DFT results

formula	symmetry	method	result
monoclinic TlNa3F6	P21/c	r2SCAN, of the electrons alone, at long wavelengths	refractive index 1.458; birefringence 0.019
tetragonal AgLiTe	P4/nmm	r2SCAN, of the electrons alone, at long wavelengths	refractive index 2.940; birefringence 0.038
tetragonal AuCsO	I4/mmm	r2SCAN+rVV10	total magnetic moment per atom 0.00 μ_B/atom
cubic YCa3Te4	Pm-3m	DFT (LDA)	total magnetic moment per atom 0.00 μ_B/atom